* an O vacancy with added H near the interface of amorphous SiO2 on amorphous InGaZnO4, 6.3 Å into the amorphous InGaZnO4 from interface 2: HISS (remark: one site in one model; the glass itself may hold the carrier; the passivant doesn't stay bonded at the defect; an unsure charge correction; the same calculation in HSE06 missed its lab check) transition level above valence band of amorphous InGaZnO4 (+3/+1) 3.50 eV